Computed values

| Compound | Space group | Case | Method | Average DOS within approximately ±0.2 eV of the Fermi level [states/eV per atom] |
|---|---|---|---|---|
| gold (Au) | - | (001) thin film, approx. thickness 12 Å, Nb instead of the outermost Au | GGA-PBE | 1.464 |
| WNi(110) | P4/mmm | 11.3 Å slab | PW91 | 0.926 |